crystal  case  functional  remark  removal energy (at the easiest site found, with any ligands taken from the surface) [eV]
Ge(100)-(2×1), with one H on each dimer atom, after replacing 4.7 H per nm² by Cl  removal of one surface atom as GeCl2(g), 1.28 nm² cell  HSE06//r2SCAN+rVV10  not checked against measurements; an upper bound  3.35